Calculated properties

- reaction Ru(C2H5)Cp(CO)2* → Ru(C2H5)Cp(CO)* + CO* on Ru(0001) precovered with 1.3 (Cp) per nm², slab area 1.59 × 10⁻¹⁴ cm² per cell: harmonic transition-state theory on rev-vdW-DF2 (remark: this method missed its lab check on clean surfaces' barriers; may be too fast, as any rise to the separated fragments isn't counted) base-10 logarithm of the forward reaction rate constant in s⁻¹ at 200 °C 12.5, base-10 logarithm of the forward reaction rate constant in s⁻¹ at 300 °C 12.6, base-10 logarithm of the forward reaction rate constant in s⁻¹ at 400 °C 12.6, log10 of the probability of reaction per impinging gas molecule at 300 °C, provided the layer does not block it 0.0
- reaction Mo((CH3)3CN)2(N(CH3)2)2* → Mo((CH3)3CN)2(N(CH3)2)* + N(CH3)2* on Mo(110) precovered with 1.1 (CH3)3CN per nm², slab area 1.75 × 10⁻¹⁴ cm² per cell: harmonic transition-state theory on r2SCAN+rVV10//rev-vdW-DF2 (remark: the same calculation in rev-vdW-DF2 missed its lab check on clean surfaces' barriers; an adsorbed state may be short-lived; the barrier may be far too high, as the top wasn't joined to the reactant; no saddle, as the path falls straight to the products; may be too fast, as any rise to the separated fragments isn't counted) base-10 logarithm of the forward reaction rate constant in s⁻¹ at 200 °C 9.6, base-10 logarithm of the forward reaction rate constant in s⁻¹ at 300 °C 10.3, base-10 logarithm of the forward reaction rate constant in s⁻¹ at 400 °C 10.9
- reaction Ir(EtCp)(cod)* → Ir(EtCp)* + cod* on Ir(211), cod: 1,5-cyclooctadiene: harmonic transition-state theory on RPBE//rev-vdW-DF2 (remark: the barrier may be far too high, as the path may not begin at the reactant's lowest pose; the saddle is mainly another motion than the bond's breaking) base-10 logarithm of the forward reaction rate constant in s⁻¹ at 200 °C -8.9, base-10 logarithm of the forward reaction rate constant in s⁻¹ at 300 °C -4.6, base-10 logarithm of the forward reaction rate constant in s⁻¹ at 400 °C -1.6, log10 of the backward rate constant in site⁻¹ s⁻¹ at 300 °C and unit coverages -26.1, log10 of the probability of reaction per surface impingement from the gas at 300 °C -19.2
- RhO(CH2CHCH2)* → RhO* + CH2CHCH2* on Rh(211): harmonic transition-state theory on rev-vdW-DF2 (remark: this method missed its lab check on barriers) base-10 logarithm of the forward reaction rate constant in s⁻¹ at 200 °C 10.8, base-10 logarithm of the forward reaction rate constant in s⁻¹ at 300 °C 11.2, base-10 logarithm of the forward reaction rate constant in s⁻¹ at 400 °C 11.5, log10 of the backward rate constant in site⁻¹ s⁻¹ at 300 °C and unit coverages 7.3